DFT results

rhombohedral Na3CrH6 (#148) / r2SCAN meta-GGA / field gradient Vzz (Cr): -0.169 ×10²¹ V/m² / field gradient's asymmetry (Cr): 0.00 / quadrupole coupling size (Cr): 0.613 MHz / highest NQR line (Cr): 0.307 MHz / field gradient Vzz (H): 0.81 ×10²¹ V/m² / field gradient's asymmetry (H): 0.11
cubic Cs2CeI6 (#225) / r²SCAN+rVV10 / field gradient Vzz (Cs): 0.00 ×10²¹ V/m² / field gradient Vzz (Ce): 0.00 ×10²¹ V/m² / field gradient Vzz (I): 8.12 ×10²¹ V/m² / field gradient's asymmetry (I): 0.00 / quadrupole coupling size (I): 135 MHz / highest NQR line (I): 40.5 MHz
AlPoBr (P21/c) / r²SCAN+rVV10 / field gradient Vzz (Al): -0.72 ×10²¹ V/m² / field gradient's asymmetry (Al): 0.92 / quadrupole coupling size (Al): 2.54 MHz / highest NQR line (Al): 0.680 MHz / field gradient Vzz (Po): -22.9 ×10²¹ V/m² / field gradient's asymmetry (Po): 0.81
tetragonal Y2Ir3AlSi4 (#115) / r2SCAN meta-GGA / field gradient Vzz (Y): 4.46 ×10²¹ V/m² / field gradient's asymmetry (Y): 0.12 / field gradient Vzz (Al): -0.95 ×10²¹ V/m² / field gradient's asymmetry (Al): 0.00 / quadrupole coupling size (Al): 3.37 MHz / highest NQR line (Al): 1.01 MHz
RbCO2F (P21/m) / r2SCAN meta-GGA / field gradient Vzz (Rb): 3.34 ×10²¹ V/m² / field gradient's asymmetry (Rb): 0.73 / quadrupole coupling size (Rb): 10.8 MHz / highest NQR line (Rb): 5.85 MHz / field gradient Vzz (C): -3.80 ×10²¹ V/m² / field gradient's asymmetry (C): 0.12
tetragonal Na2MgGeSe4 (#121) / r2SCAN meta-GGA / field gradient Vzz (Se): 32.7 ×10²¹ V/m² / field gradient's asymmetry (Se): 0.16
monoclinic Ba2Al2Ge2P (#12) / r2SCAN meta-GGA / field gradient Vzz (P): 5.14 ×10²¹ V/m² / field gradient's asymmetry (P): 0.20
rhombohedral Ca2LaSbO6 (#148) / r2SCAN meta-GGA / field gradient Vzz (O): 7.12 ×10²¹ V/m² / field gradient's asymmetry (O): 0.32 / quadrupole coupling size (O): 4.40 MHz / highest NQR line (O): 1.30 MHz
rhombohedral CaPd2Al (#166) / r2SCAN meta-GGA / field gradient Vzz (Ca): -3.24 ×10²¹ V/m² / field gradient's asymmetry (Ca): 0.00 / quadrupole coupling size (Ca): 3.20 MHz / highest NQR line (Ca): 0.686 MHz / field gradient Vzz (Pd): 7.27 ×10²¹ V/m² / field gradient's asymmetry (Pd): 0.00
orthorhombic TiTa2Pt (#40) / r2SCAN meta-GGA / field gradient Vzz (Ti): 0.89 ×10²¹ V/m² / field gradient's asymmetry (Ti): 0.93 / quadrupole coupling size (Ti): 5.34 MHz / highest NQR line (Ti): 1.04 MHz
LaYCo2Si4 (Pm) / r2SCAN meta-GGA / field gradient Vzz (La): -2.63 ×10²¹ V/m² / field gradient's asymmetry (La): 0.93 / quadrupole coupling size (La): 13.1 MHz / highest NQR line (La): 2.55 MHz / field gradient Vzz (Y): 2.15 ×10²¹ V/m² / field gradient's asymmetry (Y): 0.32
orthorhombic Cu2OSe (#63) / r2SCAN meta-GGA / field gradient Vzz (O): -1.93 ×10²¹ V/m² / field gradient's asymmetry (O): 0.55 / quadrupole coupling size (O): 1.19 MHz / highest NQR line (O): 0.340 MHz / field gradient Vzz (Se): -18.4 ×10²¹ V/m² / field gradient's asymmetry (Se): 0.58
tetragonal Mg4NiZn (#140) / r2SCAN meta-GGA / field gradient Vzz (Mg): 1.71 ×10²¹ V/m² / field gradient's asymmetry (Mg): 0.82 / quadrupole coupling size (Mg): 8.21 MHz / highest NQR line (Mg): 2.24 MHz / field gradient Vzz (Zn): -4.97 ×10²¹ V/m² / field gradient's asymmetry (Zn): 0.00
rhombohedral EuGa2As2O7 (#155) / r2SCAN meta-GGA / field gradient Vzz (Eu): -7.92 ×10²¹ V/m² / field gradient's asymmetry (Eu): 0.00 / quadrupole coupling size (Eu): 173 MHz / highest NQR line (Eu): 51.9 MHz / field gradient Vzz (Ga): -3.92 ×10²¹ V/m² / field gradient's asymmetry (Ga): 0.00
triclinic C30H26N12S2 (#2) / r²SCAN+rVV10 / field gradient Vzz (S): 21.2 ×10²¹ V/m² / field gradient's asymmetry (S): 0.48 / quadrupole coupling size (S): 35.6 MHz / highest NQR line (S): 18.5 MHz
Ba5AuP (P21/m) / r²SCAN+rVV10 / field gradient Vzz (P): 0.78 ×10²¹ V/m² / field gradient's asymmetry (P): 1